| Formula | System | Functional | Remark | Change in Gibbs energy on reaction at 25 °C [kJ/mol] |
|---|---|---|---|---|
| the aqueous reaction CH3COOH + SiF(OSiH3)3 → SiF(OSiH3)2(OC(O)(CH3)) + SiH3(OH) | undissociated molecules at 1 mol/L in pure water, no explicit solvent | ωB97M-V/C-PCM//B3LYP-D4 | checked against only a few measurements | 30.9 |
| solution-phase reaction SiH2F(SiH3) + H2O → SiHF(OH)(SiH3) + H2 (solvent: water) | undissociated molecules at 1 mol/L in pure water, no explicit solvent | PBE0-D3(BJ)/SMD//B3LYP-D4 | checked against only a few measurements | -73.8 |
| solution-phase reaction HF + HfF3(NH2) → NH3 + HfF4 (solvent: water) | undissociated molecules at 1 mol/L in pure water, no explicit solvent | PBE0-D3(BJ)/SMD//B3LYP-D4 | checked against only a few measurements; the continuum hydrates HF too weakly | -109.7 |
| aq. reaction forming SnF(OH)2(OOH) plus Sn(OH)4 from H2O2 plus Sn(OH)3(OSnF(OH)2) | undissociated molecules at 1 mol/L in pure water, no explicit solvent | LC-ωPBE-D3(BJ)/SMD//B3LYP-D4 | checked against only a few measurements | 20.2 |
| solution-phase reaction HCl + Cd(OH)(SH)(H2O)2 → H2S + CdCl(OH)(H2O)2 (solvent: water) | undissociated molecules at 1 mol/L in pure water, no explicit solvent | ωB97M-V/C-PCM//B3LYP-D4 | checked against only a few measurements | -44.9 |
| solution-phase reaction HCl + GeF3(NH2) → NH3 + GeF3Cl (solvent: water) | undissociated molecules at 1 mol/L in pure water, no explicit solvent | r²SCAN-D4/SMD//B3LYP-D4 | checked against only a few measurements | -16.0 |
| solution-phase reaction HOCl + SiH(GeH3)3 → HCl + Si(OH)(GeH3)3 (solvent: water) | undissociated molecules at 1 mol/L in pure water, no explicit solvent | LC-ωPBE-D3(BJ)/SMD//B3LYP-D4 | checked against only a few measurements | -316.2 |
| aq. reaction forming SnF2(OH)(OOH) plus Sn(OH)4 from H2O2 plus Sn(OH)3(OSnF2(OH)) | undissociated molecules at 1 mol/L in pure water, no explicit solvent | r²SCAN-D4/SMD//B3LYP-D4 | checked against only a few measurements | 9.7 |
| solution-phase reaction SiF2(OH)(CH3) + S(O)2(OH)(OOH) → SiF2(OH)(OCH3) + H2SO4 (solvent: water) | undissociated molecules at 1 mol/L in pure water, no explicit solvent | PBE0-D3(BJ)/SMD//B3LYP-D4 | checked against only a few measurements | -330.9 |
| the aqueous reaction H2O2 + Ge(GeH3)(OGeH3)3 → H2O + Ge(OGeH3)4 | undissociated molecules at 1 mol/L in pure water, no explicit solvent | r²SCAN-D4/SMD//B3LYP-D4 | checked against only a few measurements | -362.6 |
| the aqueous reaction H15FSi10 (SMILES F[Si]12[SiH2][SiH]3[SiH2][SiH]([SiH2][SiH]([SiH2]3)[SiH2]1)[SiH2]2) + NH2OH → H18FNOSi10 (SMILES NO[Si]1(F)[SiH2][SiH]2[SiH2][SiH]([SiH3])[SiH2][SiH]([SiH2]2)[SiH2]1) | undissociated molecules at 1 mol/L in pure water, no explicit solvent | r²SCAN-D4/SMD//B3LYP-D4 | checked against only a few measurements | -45.5 |
| solution-phase reaction H2O + Zn(OH)(TeH)(H2O)2 → Zn(OH)2(H2O)2 + TeH2 (solvent: water) | undissociated molecules at 1 mol/L in pure water, no explicit solvent | r²SCAN-D4/SMD//B3LYP-D4 | checked against only a few measurements | 69.7 |
| solution-phase reaction H2O2 + GeF(OH)(SiH3)2 → H2O + GeF(OH)(SiH3)(OSiH3) (solvent: water) | undissociated molecules at 1 mol/L in pure water, no explicit solvent | r²SCAN-D4/SMD//B3LYP-D4 | checked against only a few measurements | -446.9 |
| solution-phase reaction H2O2 + Hf(OH)(OSiH3)3 → Hf(OH)(OOH)(OSiH3)2 + SiH3(OH) (solvent: water) | undissociated molecules at 1 mol/L in pure water, no explicit solvent | PBE0-D3(BJ)/SMD//B3LYP-D4 | checked against only a few measurements | 15.6 |
| solution-phase reaction S(O)2(OH)(OOH) + SiH(OH)2(GeH3) → H2SO4 + SiH(OH)2(OGeH3) (solvent: water) | undissociated molecules at 1 mol/L in pure water, no explicit solvent | ωB97M-V/C-PCM//B3LYP-D4 | checked against only a few measurements | -493.6 |
| solution-phase reaction HF + Ge(OH)(GeH3)2(OGeH3) → GeH3(OH) + GeF(OH)(GeH3)2 (solvent: water) | undissociated molecules at 1 mol/L in pure water, no explicit solvent | ωB97M-V/C-PCM//B3LYP-D4 | checked against only a few measurements | -32.2 |